Simulation summary

[r2SCAN meta-GGA] tetragonal AgTc2Zr3 in P4/mmm: V/N = 18.6 Å³/atom
[r2SCAN meta-GGA] (10-14) hexagonal CoMoP2 surface in P6_3/mmc, spin-unpolarized: surface energy σ = 1.84 J/m²
[HSE06 hybrid DFT] monoclinic Mo2MnS4 in C2/m: calculated minimum vertical gap between the valence and conduction bands = 1.03 eV, calculated fundamental gap including spin–orbit effects = 1.02 eV
[GW (G0W0 from r²SCAN)] rhombohedral aluminium sulfide in R-3c: calculated band gap = 3.86 eV [measured: Al2S3 (wurtzite): band gap 4.1 eV (298 K)]
[r2SCAN meta-GGA] Rh7Sn3 in C2/m: calculated band gap = 0.00 eV
[r2SCAN meta-GGA] SrCaMgP2 in Cmc21: V/N = 24.9 Å³/atom
[r²SCAN+rVV10] (110) monoclinic Ge3Se4 surface in C2/m: work function = 5.16 eV
[r²SCAN+rVV10] orthorhombic LaSi3N5 in P2_12_12_1: elongation of the equilibrium crystal habit = 1.09, equilibrium crystal shape (ECS) flatness = 1.004, Wulff-averaged surface energy = 2.26 J/m², formation energy of a 5 nm nanoparticle = -1.329 eV atom⁻¹, sphericity of the equilibrium crystal shape = 0.94